crystal & symmetry & functional & lowest optical phonon frequency at Γ (imaginary shown as negative) [cm^-1] \\
\hline
Zr3PtCu2Al3 & P-62m & DFT (PBEsol) & 119.8 \\